First-principles data

wurtzite GaN (No. 186), germanium–vacancy defect pair (GeGa–VGa), charge 0, spin 1, about C1 symmetry, nucleus: Ga with 4 N at 1.92 to 1.95 Å, 1.93 Å from the atom with the most spin
functional: PBEsol on HSE06 geometries
quadrupole coupling eQVzz/h of ⁶⁹Ga: -11.0 MHz
net spin on the atom (in its Voronoi cell): 0.001 electrons